Computed values

When an O atom (bonded to 1 In and 2 Ga at 1.81 to 2.08 Å) in amorphous InGaZnO4 of low density (5.24 g/cm³) (defect-free, quenched sample 5) is calculated with HSE06 on r²SCAN geometries (remark: such values missed their lab check; a learned potential made the glass), the quadrupole coupling C_Q of ¹⁷O is 6.03 MHz.

When the CH4/NiAl(110) adsorption system (Al/Ni-terminated, 12.8 Al/nm² preadsorbed) (0.94 nm² cell) is calculated with rev-vdW-DF2, the C-H bond length within the adsorbate is 1.10 Å.

When a-SiO2/a-InGaZnO4 interface with a nearby oxygen vacancy (1.2 Å into the amorphous InGaZnO4 from interface 2, at a site bonded to 3 In) is calculated with TASK (remark: one site in one model; a metastable level in HSE06; the glass itself may hold the carrier; an unsure charge correction; the same calculation in HSE06 missed its lab check), the transition level above valence band of amorphous InGaZnO4 (0/-1) is 2.33 eV.

We ran DD-RSH-CAM on the point defect Ag_i in zirconia (P4_2/nmc, no. 137) (remark: a lower state may be missing; less sure for a partly filled d or f shell; this method missed its lab check) and found that its transition level above valence band (+4/+3) is 1.57 eV, its transition level below conduction band (+4/+3) is 5.10 eV, its transition level above valence band (+3/+1) is 1.86 eV, its transition level below conduction band (+3/+1) is 4.81 eV, its transition level above valence band (+1/-1) is 5.74 eV and its transition level below conduction band (+1/-1) is 0.92 eV.

We ran DFT (PBEsol) on w-AlN:Gd with Gd at 8.33% of cation sites ((0001) film at +2% biaxial strain, one quasi-random Al44Gd4N48 cell, lowest unconstrained path found for polarization reversal in 48 formula units) (remark: not checked against measurements) and found that its switching barrier is 65.2 meV per formula unit.

When CH2NH adsorbed on the (110) facet of Al3Ta with Al as the terminating layer is calculated with optB88-vdW//rev-vdW-DF2 (remark: the same calculation in rev-vdW-DF2 missed its lab check on binding energies), the harmonic free energy of adsorption at 10 Pa (200 °C) is -0.23 eV, the harmonic free energy of adsorption at 10 Pa (300 °C) is 0.05 eV and the harmonic free energy of adsorption at 10 Pa (400 °C) is 0.32 eV.

We ran PBEsol on HSE06 geometries on B on Si's site next to C on Si's site in β-Si3N4 (P63/m) (charge 0, spin 1/2, about C1 symmetry, nucleus: C with 3 N at 1.34 to 1.44 Å, part of the defect, 2.57 Å from the atom with the most spin) and found that its isotropic ¹³C hyperfine coupling a is 0.07 MHz, its axial ¹³C hyperfine coupling b (A∥ = a + 2b) is 0.68 MHz and its net spin on the atom (in its Voronoi cell) is -0.001 electrons.

We ran DFT (r2SCAN) on Pd at the Σ13 (320)[001] symmetric tilt grain boundary in fcc Cu (one solute atom per 0.69 nm²) (remark: not checked against measurements) and found that its free-surface segregation energy from a substitutional site in bulk Cu (negative if bound) (solute at its most stable site on either fracture surface) is -0.14 eV.